* orthorhombic NiAsS in Pmn21, No. 31: r2SCAN (remark: without LO-TO splitting) maximum zone-center phonon frequency (no LO-TO splitting) 347 cm^-1
* cubic TiMnIrSn in F-43m, No. 216: MACE-MPA-0 (machine-learned potential) (remark: without LO-TO splitting) maximum zone-center phonon frequency (no LO-TO splitting) 213 cm^-1